DFT results

| Formula | Theory | Remark | Result |
|---|---|---|---|
| GaSb/InAs0.875P0.125 on GaSb(001) | HSE06 + spin-orbit coupling | - | conduction-band edge of InAs₀.₈₇₅P₀.₁₂₅ above that of GaSb -0.828 eV; valence-band edge of GaSb above that of InAs₀.₈₇₅P₀.₁₂₅ 0.583 eV; theoretical energy gap of GaSb 0.589 eV; theoretical energy gap of InAs₀.₈₇₅P₀.₁₂₅ 0.344 eV |
| CdTe(001)–LaB₆ interface | r2SCAN with HSE06 band edges | this method failed its lab check | n-SBH 0.51 eV; p-SBH 0.73 eV |